DFT results

Crystal, Symmetry, System, Theory, Formation energy [eV]
CdZn5S6, P3m1, "neutral Zn vacancy (V_Zn) (site 3 of 5), supercell size: 36 atoms, reference: pure elements", PBEsol, 4.0